MACE-MPA-0+D3(BJ) (machine-learned potential) gives portlandite (CaH2O2) an enthalpy of formation of -2.1 eV atom⁻¹. As measured, CaH2O2 (P-3m1) has a formation enthalpy of -235.5 kcal/mol, or -2.042 eV/atom (CdI2 type, 298 K).